Task: estimate the DFT-r2SCAN result for Mg_{Ga}–Sn_{Ga} in GaN (charge 0, atom: Sn with 4 N at 2.01 to 2.07 Å, part of the defect).
Answer: ground-state Bader charge of Sn 1.99 e